Computed values

Task: estimate the r²SCAN+rVV10 result for RbK2Ag3P2 (R-3m, #166).
Answer: bulk modulus 31 GPa

Task: estimate the r²SCAN+rVV10 result for the (001) surface plane of NdRuBr (C2/m, #12).
Answer: vacuum work function 4.72 eV

Q: What does r²SCAN give for the (105) surface plane of LiAu7Al2 (I4/mmm, #139)?
A: The vacuum work function is 4.51 eV.

Task: estimate the r²SCAN result for Fe3Sn7 (Im-3m, #229).
Answer: bulk modulus 58 GPa

Task: estimate the r²SCAN+rVV10 result for CaCuSF (P4/nmm, #129).
Answer: ρ 4.34 g/cm3, formation energy ΔEcp relative to the most competing phases -5 meV per atom and cohesive energy 4.90 eV per atom

Task: estimate the r²SCAN result for Mg7Sn (P-6m2).
Answer: rigidity modulus 17.1 GPa and E 45.3 GPa

Q: What does r²SCAN give for the (112) surface plane of CaNiIn5 (P4/mmm, #123) (spin-paired calculation)?
A: The surface energy γ is 0.65 J m⁻².

Task: estimate the r²SCAN result for FeVO4-II.
Answer: net magnetization 0.00 μ_B/atom

Task: estimate the HSE result for GeSiS3 (P2_1/c, #14).
Answer: cell volume per atom 26.2 Å^3/atom

Task: estimate the r²SCAN+rVV10 result for wurtzite MgTe.
Answer: net magnetization 0.00 μ_B/atom

Q: What does derived from the RPA on formation and cohesion (on r²SCAN's orbitals) give for Sc7Tl3 (Immm, #71)?
A: The compound formation energy per thallium atom in the random phase approximation is -0.72 eV.

Q: What does r²SCAN give for Ga4As3N (P-43m, #215)?
A: The rigidity modulus is 52.5 GPa and the E is 131 GPa.